Calculated properties

C13H15F5OZn [P-1, No. 2] | r²SCAN+rVV10 | absolute value of the nuclear quadrupole coupling constant of oxygen 8.54 MHz | highest pure quadrupole resonance frequency of oxygen 2.39 MHz
Ca2SiB2O7 [P-421m] | GW (G₀W₀@r²SCAN) | theoretical minimum direct band gap 9.24 eV | QP renormalization factor Z_VBM 0.81 | QP renormalization factor Z_CBM 0.86
Zr9W4B [P63/mmc, No. 194] | r2SCAN | CIELAB lightness 80 | a* coordinate in CIELAB color space 1 | CIE b* 1 | chroma C* 1
Sr4Ga(CN2)N3 [P21/c, No. 14] | r²SCAN+SOC | r2SCAN+SOC band gap 1.90 eV
C14H20CuN4O12Zn [P-1, No. 2] | r²SCAN+rVV10 | elastic shear modulus 7.2 GPa | E-modulus 19.7 GPa | Poisson's ratio 0.36 | ρ_calc 2.02 g/cm3 | modulus of hydrostatic compression 21.3 GPa | elastic anisotropy index Aᵁ 4.6
NiFeSe4 [P21/c, No. 14] | r²SCAN shifted to the HSE06 gap | long-wavelength index of refraction 3.73 | ε∞ 13.9 | refractive index at 589 nm 4.90 | double refraction at long wavelengths 0.032 | birefringence value (Δn) at λ = 589 nm 0.237 | lowest photon energy with direct absorption coefficient α_dir ≥ 1 μm⁻¹ 1.83 eV
WFe2Zn [Fm-3m, No. 225] | r2SCAN | CIELAB lightness 78 | a* coordinate in CIELAB color space 2 | CIE b* 2 | chroma C* 3
RbBr2Cl [R3m, No. 160] | r²SCAN+rVV10 | mn* parallel to the (001) plane 4.6 mₑ | effective electron mass in the c direction 0.47 mₑ